First-principles data

transition-state theory on optB88-vdW//r2SCAN+rVV10 run on bare (110) face of molybdenum, reaction MoO2Cl2 → MoO2Cl* + Cl* at a full inhibitor layer of chlorotrimethylsilane (bound by SiMe3Cl → SiC3H9* + Cl*; 2.0 per nm²), 1.54 nm² supercell, gas pressure 10 Pa (remark: not checked against measurements; an unconfirmed saddle; the inhibitors move aside, over an unknown barrier; the product can fall back, so it assumes a further step that takes 1 s; with estimated vibrations) finished: log10(r_net / s⁻¹) per site at 250 °C, competing reactions neglected = 2.8, log10(r_net / s⁻¹) per site at 400 °C, competing reactions neglected = 2.2, log10(r_net / s⁻¹) per site at 550 °C, competing reactions neglected = 1.8
transition-state theory on r2SCAN+rVV10 run on a-SiO2 with a surface OH coverage of 4.1 per nm², reaction O-H* + HfCp(NMe2)3 → O-Hf(C5H5)(NMe2)2* + HNMe2 (HfCp(NMe2)3 = (cyclopentadienyl)tris(dimethylamido)hafnium) at a full inhibitor layer of butyl(dimethylamino)dimethylsilane (bound by SiMe2(nBu)(NMe2) + H* → SiC6H15* + C2H7N; 2.1 per nm²), 1.45 nm² supercell, gas pressure 10 Pa (remark: not checked against measurements; a spectator ligand has slipped on or left its metal; an unconfirmed saddle; one patch of a glass that a learned potential made; the separated products may be too high; the slab has a lower form; with estimated vibrations) finished: log10(r_net / s⁻¹) per site at 150 °C, competing reactions neglected = -7.4, log10(r_net / s⁻¹) per site at 250 °C, competing reactions neglected = -6.8, log10(r_net / s⁻¹) per site at 350 °C, competing reactions neglected = -6.4
transition-state theory on optB88-vdW//r2SCAN+rVV10 run on amorphous Si3N4 with 4.3 NH2 and 4.3 NH per nm², carrying the product of N-H* + Mo(NMe2)4 → N-Mo(NMe2)3* + HNMe2, reaction Mo(NMe2)3* + H2 → MoH(NMe2)2* + HNMe2, 1.16 nm² supercell, gas pressure 10 Pa (remark: not checked against measurements; a structure isn't fully relaxed; its edge-sharing tetrahedra may be unusually reactive; one patch of a glass that a learned potential made; the reference surface relaxed to a lower form; the slab has a lower form) finished: log10(r_net / s⁻¹) per site at 150 °C, competing reactions neglected = -10.2, log10(r_net / s⁻¹) per site at 250 °C, competing reactions neglected = -7.8, log10(r_net / s⁻¹) per site at 350 °C, competing reactions neglected = -6.2, log10(r_net / s⁻¹) per site at 450 °C, competing reactions neglected = -5.0
transition-state theory on rev-vdW-DF2//r2SCAN+rVV10 run on bare (110) face of tungsten, reaction HfCp2Cl2 → Hf(C5H5)2Cl* + Cl* (HfCp2Cl2 = dichlorobis(cyclopentadienyl)hafnium) at a full inhibitor layer of aniline (bound by aniline → C6H6N* + ½ H2; 2.0 per nm²), less one molecule per cell,, 1.48 nm² supercell, gas pressure 10 Pa (remark: not checked against measurements; the product can fall back, so it assumes a further step that takes 1 s; with estimated vibrations) finished: log10(r_net / s⁻¹) per site at 150 °C, competing reactions neglected = 3.3, log10(r_net / s⁻¹) per site at 250 °C, competing reactions neglected = 1.7, log10(r_net / s⁻¹) per site at 350 °C, competing reactions neglected = -0.9
transition-state theory on r2SCAN+rVV10 run on bare (100) face of TiN, reaction [C6H5N]H* + Ru(EtCp)(dmpd) → [C6H5N]Ru(EtCp)* + Hdmpd (Ru(EtCp)(dmpd) = (2,4-dimethylpentadienyl)(ethylcyclopentadienyl)ruthenium) at a full inhibitor layer of aniline (bound by aniline → C6H6N* + ½ H2; 4.5 per nm²), less one molecule per cell,, 1.78 nm² supercell, gas pressure 10 Pa (remark: not checked against measurements; from a constrained structure, not a true saddle; its electronic state is in doubt; the final products' energy is unknown; with estimated vibrations) finished: log10(r_net / s⁻¹) per site at 150 °C, competing reactions neglected = -50.8, log10(r_net / s⁻¹) per site at 250 °C, competing reactions neglected = -41.4, log10(r_net / s⁻¹) per site at 350 °C, competing reactions neglected = -35.0
transition-state theory on HSE06-D3(BJ)//r2SCAN+rVV10 run on a-Al2O3 with a surface OH coverage of 7.2 per nm², reaction O-H* + AlMe2(OiPr) → O-AlMe2* + iPrOH (AlMe2(OiPr) = isopropoxodimethylaluminium) at a full inhibitor layer of bis(dimethylamino)dimethylsilane (bound by SiMe2(NMe2)2 + H* → SiC4H12N* + C2H7N; 1.8 per nm²), less one molecule per cell,, 1.11 nm² supercell, gas pressure 10 Pa (remark: not checked against measurements; one patch of a glass that a learned potential made; the slab has a lower form; with estimated vibrations) finished: log10(r_net / s⁻¹) per site at 150 °C, competing reactions neglected = 3.6, log10(r_net / s⁻¹) per site at 250 °C, competing reactions neglected = 4.3, log10(r_net / s⁻¹) per site at 350 °C, competing reactions neglected = 4.3
transition-state theory on HSE06-D3(BJ)//r2SCAN+rVV10 run on 4H-SiC(0001), with one H on each top Si atom, reaction Si-H* + aniline → Si-NHPh* + H2, 0.98 nm² cell, gas at 10 Pa (remark: r2SCAN+rVV10 missed its lab check on sticking probabilities; on the hexagonally stacked one of this polytype's two terraces) finished: log10(r_net / s⁻¹) per site at 150 °C, competing reactions neglected = -17.1, log10(r_net / s⁻¹) per site at 250 °C, competing reactions neglected = -14.0, log10(r_net / s⁻¹) per site at 350 °C, competing reactions neglected = -11.9, log10(r_net / s⁻¹) per site at 450 °C, competing reactions neglected = -10.4
transition-state theory on optB88-vdW//r2SCAN+rVV10 run on Co(0001) surface with a full monolayer of hydrogen adsorbed at fcc sites, reaction aniline → NHPh* + H* (by N-H scission), 0.84 nm² supercell, gas pressure 10 Pa (remark: r2SCAN+rVV10 missed its lab check on sticking probabilities; assumes that the H is carried off) finished: log10(r_net / s⁻¹) per site at 150 °C, competing reactions neglected = -15.5, log10(r_net / s⁻¹) per site at 250 °C, competing reactions neglected = -12.6, log10(r_net / s⁻¹) per site at 350 °C, competing reactions neglected = -10.6, log10(r_net / s⁻¹) per site at 450 °C, competing reactions neglected = -9.1